At the r2SCAN+U level, Ni3O(OH)4 [Pnma] shows a volume per atom of 9 Å^3/atom.
According to r2SCAN+rVV10, Nb2SiTe4 [P-1] has a volume per atom of 26 Å^3/atom.